PBE+U run on NaMnW₂O₈ (P2/c) finished: ΔHf = -2.2 eV atom⁻¹
PBE run on WCrB₈ (C2/m) finished: ΔHf = -0.2 eV atom⁻¹